Calculated properties

Q: What does DFT-LDA give for Zr₂PbBaO₆ [Pmm2] (uniaxial [100] strain of -3.6%, laterally clamped)?
A: The conduction-band effective mass is 0.65 mₑ.

Q: What does DFT (PBEsol) give for Cd₂TeSe [Cm] (+3% axial strain in the [010] direction)?
A: The conduction-band effective mass is 0.04 mₑ.

Q: What does GFN1-xTB (tight binding) give for zirconium disulphide [P2₁/c] (+0.75% axial strain in the [001] direction) (remark: doubtful)?
A: The conduction-band effective mass is 3.37 mₑ.

Task: estimate the GLLB-SC result for Mg₄CBr₄ [I4/mmm] (3 GPa).
Answer: conduction-band effective mass 0.22 mₑ

Task: estimate the r²SCAN+rVV10 result for Al5InGa2Sb2As6 [Pm] (+2% uniaxial strain along [010]) (remark: doubtful).
Answer: conduction-band effective mass 0.12 mₑ

Task: estimate the DFT (PBEsol) result for zirconium orthogermanate [I4̄m2].
Answer: conduction-band effective mass 0.60 mₑ

Q: What does DFT (PBEsol) give for Zn4Se2STe [Pm]?
A: The conduction-band effective mass is 0.11 mₑ.

Task: estimate the DFT (PBEsol) result for ScInZn₃O₆ [R3m] (lattice fixed to that of Zn₃InGaO₆).
Answer: conduction-band effective mass 0.26 mₑ

Q: What does rSCAN give for InScN₂ [P3̄m1]?
A: The conduction-band effective mass is 0.42 mₑ.

Q: What does PBE+D3(BJ) give for Si₂GeN₄ [P2₁/m] (-2% axial strain in the [010] direction) (remark: doubtful)?
A: The conduction-band effective mass is 0.54 mₑ.

Task: estimate the DFT (PBEsol) result for HfLaNO₂ [Pmma].
Answer: conduction-band effective mass 0.54 mₑ

Q: What does PBE+D3(BJ) give for PbFCl-type lanthanum oxide iodide (remark: doubtful: the result may have an error that comes from the set-up or the analysis)?
A: The conduction-band effective mass is 1.11 mₑ.

Q: What does PBE+D3(BJ) give for InGaAlP3 [P3m1]?
A: The conduction-band effective mass is 0.20 mₑ.

Task: estimate the DFT (PBEsol) result for SnPbCs₂Cl₆ [P4/m] (-1% axial strain in the [110] direction).
Answer: conduction-band effective mass 0.23 mₑ

Q: What does PBE+D3 give for thortveitite-type In2Ge2O7 [C2/m]?
A: The conduction-band effective mass is 0.22 mₑ.

Task: estimate the DFT (PBEsol) result for NbNa₂PO₆ [R32].
Answer: conduction-band effective mass 1.09 mₑ